Computed values

| compound | system | theory | remark | ε(+2/+1) − E$_{VBM}$, GaN [eV] |
|---|---|---|---|---|
| oxygen vacancy near the Al$_2$O$_3$/GaN(0001) interface | 3.6 Å deep in a-Al$_2$O$_3$ on Ga-face GaN (0001), interface 1, 3 Al neighbours | TASK | one site in one model; a metastable level in HSE06; a lower structure may be missing; the same calculation in HSE06 missed its lab check | 2.37 |